Crystal & Symmetry & Functional & Remark & Theoretical TASK band gap indirectness (E$_{dir}$ − E$_{g}$) [eV] \\
\hline
tetragonal Mg$_{3}$CdTe$_{4}$ & P-4m2, #115 & TASK & - & 0.00 \\
orthorhombic AsHS$_{2}$ & Pna2$_{1}$, #33 & TASK & - & 0.17 \\
Cd4OS3 & P-43m & TASK & - & 0.00 \\
orthorhombic HfGeTe$_{3}$ & Pnma, #62 & TASK & - & 0.00 \\
hexagonal AlS & P6$_{3}$/mmc, #194 & TASK & - & 0.96 \\
Na2ZnO2 & P21/c & TASK & - & 0.00 \\
Mg4CdSe5 & Cmc21 & TASK & - & 0.01 \\
pyrochlore Sm$_{2}$Sn$_{2}$O$_{7}$ & - & TASK & 4f levels left out & 0.00 \\
orthorhombic Mg$_{3}$MoN$_{4}$ & Pmn2$_{1}$, #31 & TASK & - & 0.06 \\
orthorhombic RbAgHfSe$_{3}$ & Cmcm, #63 & TASK & - & 0.00 \\
tetragonal CsCuMgS$_{2}$ & I-4m2, #119 & TASK & - & 0.03 \\
monoclinic Be$_{2}$Ge$_{2}$As$_{3}$P & C2, #5 & TASK & - & 0.51 \\
monoclinic CdZn$_{2}$Te$_{3}$ & Cc, #9 & TASK & - & 0.00 \\
rhombohedral Cs$_{3}$Au$_{3}$P$_{2}$ & R-3m, #166 & TASK & - & 0.18 \\
BeP2 & C2/c & TASK & - & 0.13 \\
tetragonal Ag$_{2}$CdSiS$_{4}$ & I-42m, #121 & TASK & - & 0.14 \\